Computed values

Crystal; Symmetry; Theory; Density [g/cm³]; Energy above competing phases [meV/atom]
NaDyF4; Pnma; r2SCAN; 6.01; 6